In3Ag2Ni (#156)
functional: BLYP
remark: doubtful: it includes the strain energy of another functional's geometry
formation energy from the elements: 0.28 eV/atom

NiPt6In (P4/mmm)
functional: DFT (r2SCAN)
atomic volume: 15.2 Å^3/atom

Mg3Ga2O6 (R3m)
functional: DFT (r2SCAN)
formation energy from the elements: -2.48 eV/atom

PtNiCo2Hf4 (#6), at 10 GPa
functional: MACE-MPA-0 (machine-learned potential)
atomic volume: 15.9 Å^3/atom